First-principles data

According to scalar-relativistic ωB97M-V, the cesium–lutetium neutral-atom pair in isolation (lowest electronic state found, relative to the separate atoms) (remark: not checked against measurements) has a potential energy of interaction with the atoms 0.4 Å apart of 8376.8 eV, a potential energy of interaction with the atoms 0.45 Å apart of 5763.3 eV, a potential energy of interaction with the atoms 0.5 Å apart of 4099.2 eV, a potential energy of interaction with the atoms 0.6 Å apart of 2230.5 eV, a potential energy of interaction with the atoms 0.7 Å apart of 1270.1 eV and a potential energy of interaction with the atoms 0.8 Å apart of 752.6 eV.

At the r²SCAN+rVV10 level, polar orthorhombic (Pca21) HfO2 with Al on 6.25% of the cation sites, Sc on 6.25% of the cation sites and compensating vacancies on 3.12% of the O sites (stress-free, one quasi-random Hf28Al2Sc2O62 cell, single domain, axis 1 the long one and 3 along the polarization as counted from fluorite) (remark: not checked against measurements) shows a stiffness tensor element c44 of 54 GPa, a stiffness tensor element c55 of 47 GPa and a stiffness tensor element c66 of 72 GPa.

According to rev-vdW-DF2, *SiH3SiH → *SiH3 + *SiH on the Si-terminated (10-12) facet of NbSi2 (remark: not checked against measurements) has a reaction energy with each species adsorbed separately of -0.37 eV.

At the ωB97M-V//ωB97X-D3(BJ) level, the P(O)H⁻ + H dissociation channel of electron attachment to an isolated P(O)H2 molecule (remark: not checked against measurements) shows a minimum energy thermochemically required for the reaction at 0 K of 0.99 eV.